Calculated properties

Formula, Case, Method, Remark, Result
"thermal ALD of TiSi2 on Si/Ti-terminated C54-TiSi2(131) (axes a < b < c) from TiI4, then Si3H8", "doses: 10 Pa for 2 s then 100 Pa for 10 s, with 5 s purges", a mean-field microkinetic model on rev-vdW-DF2 (worse than guessing on published processes), "this model missed its lab check; some by-products' volatility is assumed; no growth of TiSi2; that may be false, as this functional puts deposition too far uphill", net per-cycle Si growth at 100 °C 0.00 atoms/nm²; net per-cycle Ti growth at 100 °C 0.00 atoms/nm²; net per-cycle Si growth at 200 °C 0.00 atoms/nm²; net per-cycle Ti growth at 200 °C 0.00 atoms/nm²; net per-cycle Si growth at 300 °C 0.22 atoms/nm²; net per-cycle Ti growth at 300 °C 0.11 atoms/nm²
"thermal ALD of Ti5Si3 on Si/Ti-terminated Ti5Si3(0001) from TiCpCl3, then SiH2Cl2", "doses: 10 Pa for 2 s then 100 Pa for 10 s, with 5 s purges", a mean-field microkinetic model on r2SCAN+rVV10//rev-vdW-DF2 (worse than guessing on published processes), "this model missed its lab check; the model has no sink for the precursor's carbon, so any that stays limits growth; some by-products' volatility is assumed; no growth of Ti5Si3, with solid TiC favoured; that may be false, as this functional puts deposition too far uphill; not yet steady", net per-cycle Si growth at 400 °C -0.062 atoms/nm²; net per-cycle Ti growth at 400 °C -0.10 atoms/nm²